DFT results

Ba2Au3Zn4Bi [P-4m2]
functional: r2SCAN meta-GGA
ρ × λ (worst axis): 96.5 ×10⁻¹⁶ Ω m²

RhAuZn2 [I4/mmm]
functional: r2SCAN meta-GGA
ρ × λ (worst axis): 15.8 ×10⁻¹⁶ Ω m²

Y2Rh3PdIn2 [P3m1]
functional: r2SCAN meta-GGA
ρ × λ (worst axis): 20.8 ×10⁻¹⁶ Ω m²

Ag2ZnInS4 [I-4]
functional: r2SCAN meta-GGA
ρ × λ (worst axis): 30.6 ×10⁻¹⁶ Ω m²

Nb6MnAl2 [P-62m]
functional: r2SCAN meta-GGA
ρ × λ (worst axis): 32.4 ×10⁻¹⁶ Ω m²
current spin polarization: 3 %

Ti6Zn5Al [Cmmm]
functional: r2SCAN meta-GGA
ρ × λ (worst axis): 20.9 ×10⁻¹⁶ Ω m²

Pd8AgAs2 [C2/m]
functional: r2SCAN meta-GGA
ρ × λ (worst axis): 18.2 ×10⁻¹⁶ Ω m²

AgGa3Al6 [Cmc21]
functional: r2SCAN meta-GGA
ρ × λ (worst axis): 14.7 ×10⁻¹⁶ Ω m²